pre-reaction complex of the gas-phase ligand exchange RhCl(PF3)2 + SiH2I2 → RhI(PF3)2 + SiH2ClI, multiplicity = 1; ωB97X-D3(BJ); Rh-Cl internuclear distance for the bond broken in going from reactants to products 2.34 angstrom; Mayer bond order of the Rh–Cl bond broken in the reaction 0.65; Si-I internuclear distance for the bond broken in going from reactants to products 2.47 angstrom; Mayer bond order of the Si–I bond broken in the reaction 0.97; Rh–I separation for the bond created by the reaction 2.65 angstrom; Mayer bond index of the Rh-I bond that the reaction creates 0.56
gas-phase ligand exchange via proton transfer RhCl(PF3)2 + (CH3)3CNH2 → Rh((CH3)3CNH)(PF3)2 + HCl; ωB97X-D3(BJ); internuclear separation of the reacting Rh–Cl bond in the first reactant 2.26 angstrom; Rh-Cl Mayer BO (reacting bond, reactant 1) 0.86; net charge on the Rh atom in reactant 1 by Hirshfeld partitioning 0.13 e; H–N bond length (reacting bond, second reactant) 1.02 angstrom; H–N Mayer bond order in the second reactant (reacting bond) 0.99